r2SCAN+U predicts that Mn2HF3 (space group Cmcm) has a density of 3.76 g cm⁻³.